Computed values

[PBEsol+DMFT] trigonal Hf2VN3 (P-3m1), (10-10) slab, 5.4-Å-thick slab: largest persistent d-electron local moment in the paramagnet = 0.123 μB, max. d-shell μ_inst = 1.676 μB
[PBEsol+DMFT] LiBa5Nb4O15 (R-3m), neutral O vacancy (site 1 of 3), 25-atom cell: largest persistent d-electron local moment in the paramagnet = 0.423 μB, max. d-shell μ_inst = 1.521 μB
[PBEsol+DMFT] tetragonal VW2Cr3 (P4/mmm): largest persistent d-electron local moment in the paramagnet = 0.141 μB, max. d-shell μ_inst = 1.891 μB, quasiparticle mass enhancement factor m*/mb = 1.195
[PBEsol+DMFT] Ru4Co7Ni (P3m1): largest persistent d-electron local moment in the paramagnet = 0.909 μB, max. d-shell μ_inst = 1.661 μB
[PBEsol+DMFT] rhombohedral MnCr2SnO6 (R3): largest persistent d-electron local moment in the paramagnet = 4.827 μB, max. d-shell μ_inst = 4.845 μB
[PBEsol+DMFT] HfZrVS6 (P312), sheet, 2 layers: largest persistent d-electron local moment in the paramagnet = 1.083 μB, max. d-shell μ_inst = 1.914 μB, quasiparticle mass enhancement factor m*/mb = 2.000
[PBEsol+DMFT] monoclinic Fe4Co6AlGa (C2/m): largest persistent d-electron local moment in the paramagnet = 2.476 μB, max. d-shell μ_inst = 2.714 μB
[PBEsol+DMFT] SrCu2As2, film with its surfaces parallel to the (100) planes, film thickness ~11 Å, plane indexed on the ordered lattice, Ni replacing the outermost Cu atoms: largest persistent d-electron local moment in the paramagnet = 0.174 μB, max. d-shell μ_inst = 1.016 μB, quasiparticle mass enhancement factor m*/mb = 1.168
[PBEsol+DMFT] Co5NiCu4 (P3m1), Ir substituting for Co (site 1 of 5), 20% Ir: largest persistent d-electron local moment in the paramagnet = 1.153 μB, max. d-shell μ_inst = 1.721 μB
[PBEsol+DMFT] hexagonal IrCo (P-6m2), (11-20) slab, 7.9-Å-thick slab: largest persistent d-electron local moment in the paramagnet = 1.564 μB, max. d-shell μ_inst = 1.897 μB, quasiparticle mass enhancement factor m*/mb = 2.967
[PBEsol+DMFT] tetragonal FePd2Zn (P4/mmm), (110) slab, 3.9-Å-thick slab: largest persistent d-electron local moment in the paramagnet = 2.912 μB, max. d-shell μ_inst = 2.985 μB
[PBEsol+DMFT] BaYMn4P4 (P4/mmm), neutral Ba-on-Y antisite, 40-atom cell: largest persistent d-electron local moment in the paramagnet = 1.754 μB, max. d-shell μ_inst = 2.515 μB
[PBEsol+DMFT] Zr2TiMnS6 (R3), neutral S vacancy (site 2 of 2), 30-atom cell: largest persistent d-electron local moment in the paramagnet = 3.965 μB, max. d-shell μ_inst = 4.067 μB
[PBEsol+DMFT] tetragonal CuMn2Se4 (I41/amd): largest persistent d-electron local moment in the paramagnet = 3.622 μB, max. d-shell μ_inst = 3.793 μB
[PBEsol+DMFT] monoclinic Na2NiPbO4 (P2/m), neutral lead-on-nickel antisite defect, 32-atom supercell: largest persistent d-electron local moment in the paramagnet = 1.885 μB, max. d-shell μ_inst = 1.919 μB
[PBEsol+DMFT] Ni2Si, film with its surfaces parallel to the (100) planes, ~8 Å thick, outermost Ni replaced by Co: largest persistent d-electron local moment in the paramagnet = 0.608 μB, max. d-shell μ_inst = 1.469 μB, quasiparticle mass enhancement factor m*/mb = 1.795
[PBEsol+DMFT] tetragonal Co3Pt5 (P4/mmm): largest persistent d-electron local moment in the paramagnet = 1.319 μB, max. d-shell μ_inst = 1.808 μB, quasiparticle mass enhancement factor m*/mb = 2.571
[PBEsol+DMFT] monoclinic Mo3RuCN (C2): largest persistent d-electron local moment in the paramagnet = 0.126 μB, max. d-shell μ_inst = 1.752 μB, quasiparticle mass enhancement factor m*/mb = 1.151
[PBEsol+DMFT] L10 CoPt (P4/mmm), gallium replacing platinum, sublattice concentration 1/16: largest persistent d-electron local moment in the paramagnet = 1.402 μB, max. d-shell μ_inst = 1.845 μB
[PBEsol+DMFT] VCrFe2 (F-43m), Ru substituting for Fe (next to 4 Cr and 4 Fe), 12.5% Ru: largest persistent d-electron local moment in the paramagnet = 1.523 μB, max. d-shell μ_inst = 2.214 μB
[PBEsol+DMFT] gamma′-Ni3Al, germanium replacing aluminum, with 25% germanium: largest persistent d-electron local moment in the paramagnet = 0.137 μB, max. d-shell μ_inst = 1.000 μB
[PBEsol+DMFT] tetragonal Co3Ni (I4/mmm): largest persistent d-electron local moment in the paramagnet = 0.841 μB, max. d-shell μ_inst = 1.631 μB, quasiparticle mass enhancement factor m*/mb = 2.308
[PBEsol+DMFT] tetragonal MnFe4Pt4Ni (P4mm) (remark: not the ground state): largest persistent d-electron local moment in the paramagnet = 3.720 μB, max. d-shell μ_inst = 3.852 μB
[PBEsol+DMFT] YCu2O4 (C2/c), Cl substituting for O, 1 in 16: largest persistent d-electron local moment in the paramagnet = 0.683 μB, max. d-shell μ_inst = 0.904 μB